When ZnSe (F-43m) is measured, the surface energy is 0.6 J/m² ((110) face, fracture energy, fracture experiments). A (11-20)-oriented surface of ZnSe in No. 160 (9.9-Å-thick slab) was studied in HSE06 hybrid DFT, where its surface energy per unit area equals 0.3 J/m².

A (110)-oriented surface of Co2Ni3 in No. 139 (6.9-Å-thick slab) was studied in EAM (force field), where its surface energy per unit area equals 2.7 J/m².

Within HSE06 hybrid DFT, a (110)-oriented surface of Ca3Ag2Zn in No. 123 (10.2-Å-thick slab) (remark: doubtful: it includes the strain energy of another functional's geometry) is found to have a surface energy per unit area of 0.6 J/m².

Within DFT (PBEsol), a (010)-oriented surface of Ca3Pd2Au in No. 65 (7.4-Å-thick slab) is found to have a surface energy per unit area of 0.8 J/m².

A (100)-oriented surface of Ti2Se in No. 12 (20.6-Å-thick slab) was studied in DFT-LDA (remark: doubtful: it includes the strain energy of another functional's geometry), where its surface energy per unit area equals 1.1 J/m².

Within PBEsol+D3(BJ), a (10-10)-oriented surface of CaZnO2 in No. 152 (15.7-Å-thick slab) (remark: doubtful: it includes the strain energy of another functional's geometry) is found to have a surface energy per unit area of 1.5 J/m².

Within DFT (PBEsol), a (001)-oriented surface of SrIrSi in No. 198 (12.9-Å-thick slab) is found to have a surface energy per unit area of 1.1 J/m².

Within r2SCAN meta-GGA, a (010)-oriented surface of SrCuMnSe3 in No. 11 (3.9-Å-thick slab) is found to have a surface energy per unit area of 0.3 J/m².

A (001)-oriented surface of beta-LiAlH4 (13.0-Å-thick slab) was studied in PBEsol+D3(BJ) (remark: doubtful: it includes the strain energy of another functional's geometry), where its surface energy per unit area equals 0.5 J/m².

The (001) surface of PdAg2 in Pnma (13.6 Å film) was studied in HSE06 hybrid DFT (remark: doubtful: it includes the strain energy of another functional's geometry), where its surface energy per unit area equals 1.0 J/m².

Within MEAM (force field), a (10-10)-oriented surface of Pt3Cu2 in No. 164 (9.4-Å-thick slab) is found to have a surface energy per unit area of 1.9 J/m².

A (10-10)-oriented surface of CaCu2Si in No. 166 (3.5-Å-thick slab) was studied in SCAN+rVV10 (remark: doubtful: it includes the strain energy of another functional's geometry), where its surface energy per unit area equals 1.5 J/m².

Within r2SCAN+D3(BJ)-ATM, a (110)-oriented surface of Zr4PdAu in No. 123 (4.7-Å-thick slab) (remark: doubtful: it includes the strain energy of another functional's geometry) is found to have a surface energy per unit area of 1.9 J/m².

Within SevenNet-0 (machine-learned potential), a (11-20)-oriented surface of MgPbSSe in No. 187 (7.9-Å-thick slab) is found to have a surface energy per unit area of 0.1 J/m².

Within DFT-LDA, a (010)-oriented surface of ZnSnAsSb in No. 9 (8.6-Å-thick slab) (remark: doubtful: it includes the strain energy of another functional's geometry) is found to have a surface energy per unit area of 0.7 J/m².

A (001)-oriented surface of PtNiSi in No. 129 (12.0-Å-thick slab) was studied in r2SCAN+rVV10, where its surface energy per unit area equals 2.2 J/m².